DFT results

HfSe2 (P63mc) by PBE+D3(BJ) → B_0 36 GPa
In₃AlP₄ (R3m), -2% biaxial strain in the (0001) plane by DFT-PBEsol → volume 23.4 A^3/atom